Simulation summary

| compound | space group | case | functional | remark | result |
|---|---|---|---|---|---|
| TeZn | F4̄3m | chlorine–phosphorus defect pair (ClTe–PTe), charge 0, Cs symmetry, local vibrational mode: the 3rd highest of 9, mainly a stretch of Zn-P | HSE06 at r2SCAN's lattice | - | harmonic wavenumber for a supercell of 64 lattice sites with single-k-point sampling 324 1/cm |
| 4H-CSi | P6₃mc | magnesium–oxygen defect pair (MgSi–OC), 4H polytype, charge -1, Cs symmetry, local vibrational mode: the only one, in a phonon gap | HSE06 at r2SCAN's lattice | its lab check passed, but had no case like this | ω_harm 667 1/cm |
| hydroxyl-covered (0001) face of alpha-Al₂O₃ with 15.3 bridged OH groups/nm² | - | band of the rock of CH2 bonded to C and Ru (mixed with the twist of CH2 bonded to C and Ru; the 2nd highest in wavenumber of 3 such; one mode per cell) at the reacting site after the step Ru(dmbd)(CO)3 → Ru(dmbd)(CO)2* + CO (dmbd = 2,3-dimethylbutadiene), 1.4 nm² cell | DFT (PBEsol) | such values missed their lab check in r2SCAN+rVV10; the product may have lower forms | harmonic vibrational wavenumber ν̃ 791 1/cm |
| monoclinic HfO₂ | - | barium–sulfur defect pair (BaHf–SO), charge +4, at a 3-fold site of O, C1 symmetry, local vibrational mode: the highest of 3, mainly a stretch of O-S | r2SCAN meta-GGA | its lab check passed, but had no case like this | ω_harm 945 1/cm; harmonic wavenumber ω for the ³⁴S-labeled defect (³⁴S replacing its own ³²S) 935 1/cm; harmonic wavenumber after ¹⁶O → ¹⁸O isotopic substitution of one oxygen atom 1.54 Å from the defect's sulfur 914 1/cm |
| Ru(0001) (clean) | - | band of the C-H stretch of CH3 bonded to N (the higher in wavenumber of 2 such; 2 modes per cell) at the reacting site before the step SiMe3* → SiMe2* + Me* (earlier: SiMe3(NMe2) dissociates at its bond to NMe2), 1.0 nm² cell | r2SCAN+rVV10 | such values missed their lab check in r2SCAN+rVV10 | harmonic vibrational frequency (intensity-weighted average) 2968 1/cm; anharmonic wavenumber estimated from a Morse potential 2812 1/cm; ν̃_harm with H replaced by ²H 2172 1/cm |
| wurtzite GaN | P6₃mc | phosphorus–phosphorus defect pair (PN–PN), charge 0, Cs symmetry, local vibrational mode: the 3rd highest of 4, in a phonon gap | r2SCAN meta-GGA | its lab check passed, but had no case like this | ω_harm 479 1/cm |
| β-phase Si₃N₄ (0001) surface with areal densities of 6.0 NH₂/nm² and 6.0 NH/nm² | - | band of the symmetric N-H stretch of weakly hydrogen-bonded NH2 bonded to Hf and Si (one mode per cell) at the reacting site after the step N-H* + Hf(NMe2)4 → N-Hf(NMe2)3* + HNMe2, 1.5 nm² cell | DFT (PBEsol) | such values missed their lab check in r2SCAN+rVV10; the product may have lower forms | harmonic vibrational wavenumber ν̃ 3353 1/cm |
| hexagonal La₂O₃ | - | nitrogen–vacancy defect pair (NO–VLa), charge +1, at a 4-fold site of O, C1 symmetry, local vibrational mode: the highest of 3 | HSE06 at r2SCAN's lattice | its lab check passed, but had no case like this | ω_harm 1121 1/cm |
| amorphous SiO2 with 4.1 OH per nm² | - | band of the C-C stretch of CH3 bonded to C (mixed with the rock of CH3 bonded to C; the higher in wavenumber of 2 such; 2 modes per cell) at the reacting site after the step O-H* + SiMe3(NEt2) → O-SiMe2(NEt2)* + CH4, 1.5 nm² cell | DFT (PBEsol) | such values missed their lab check in r2SCAN+rVV10; one small patch, and a learned potential made the glass; the product may have lower forms | harmonic vibrational frequency (intensity-weighted average) 1020 1/cm |
| zinc-blende ZnSe | F-43m | N on Se's site next to a vacancy of Se, charge +1, Cs symmetry, local vibrational mode: the 2nd highest of 4 | RPBE at r2SCAN's lattice | the structure may be metastable in r2SCAN | harmonic wavenumber for a supercell of 64 lattice sites with single-k-point sampling 548 1/cm |
| bixbyite In2O3 | Ia-3 | N on O's site next to Si on In's site, charge +4, C1 symmetry, local vibrational mode: the 6th highest of 6 found about its light atoms | r2SCAN meta-GGA | its lab check passed, but had no case like this; the defect has a further local mode, which wasn't calculated; may lie within the host's longitudinal optical band | ω_harm 665 1/cm; wavenumber ν̃ in the harmonic approximation (Si-30 replacing Si-28 on the defect's Si site) 661 1/cm; harmonic frequency ω with nitrogen-15 substituted for the defect's nitrogen-14 atom 659 1/cm; harmonic wavenumber after ¹⁶O → ¹⁸O isotopic substitution of one oxygen atom 1.49 Å from the defect's nitrogen 658 1/cm |
| clean (2 × 1) Si(001) surface | - | band of the Si-Cl stretch of Cl bonded to Si (one mode per cell) at the reacting site after the step SiH3Cl(g) → SiH2Cl* + H* (at the two atoms of one dimer (bare Si and bare Ge)), 2.4 nm² cell | r2SCAN+rVV10 | the product may have lower forms | harmonic vibrational wavenumber ν̃ 522 1/cm; ν̃_harm with H replaced by ²H 512 1/cm |
| ordered Hf₀.₅Zr₀.₅O₂ | Pc | nitrogen–nitrogen defect pair (NO–NO), polar orthorhombic phase, Hf and Zr in alternate (001) planes, charge +3, at a 3-fold site of O and a 4-fold site of O, C1 symmetry, local vibrational mode: the only one, mainly a stretch of N-N | PBEsol at r2SCAN's lattice | its lab check passed, but had no case like this | ω_harm 1881 1/cm |
| Au(111) (clean) | - | band of the antisymmetric deformation of CH3 bonded to N (4 modes per cell) at the reacting site after the step SiMe3(NMe2) → SiMe3* + NMe2*, 1.2 nm² cell | DFT (PBEsol) | such values missed their lab check in r2SCAN+rVV10; the real surface's full reconstruction is left out; the product may have lower forms | harmonic vibrational frequency (intensity-weighted average) 1395 1/cm |
| a-InGaZnO₄ (6.9 OH/nm²) | - | band of the symmetric Si-Cl stretch of Cl bonded to Si (mixed with the Si-Si stretch of Si bonded to three Cl and Si; the highest in wavenumber of 3 such; one mode per cell) at the reacting site before the step O-Si(SiCl3)Cl2* + H2O → O-Si(SiCl3)Cl(OH)* + HCl (earlier: Si2Cl6 binds at O-H and loses Cl as HCl; SiCl3 = trichlorosilyl), 1.2 nm² cell | r2SCAN+rVV10 | such values missed their lab check in r2SCAN+rVV10; one small patch, and a learned potential made the glass | harmonic vibrational wavenumber ν̃ 609 1/cm; ν̃_harm with H replaced by ²H 613 1/cm |
| α-quartz GeO₂ | P3₁21 | nitrogen–phosphorus defect pair (NO–PGe), charge 0, C1 symmetry, local vibrational mode: the 7th highest of 7, in a phonon gap | r2SCAN meta-GGA | its lab check passed, but had no case like this | ω_harm 390 1/cm; harmonic frequency ω with nitrogen-15 substituted for the defect's nitrogen-14 atom 389 1/cm |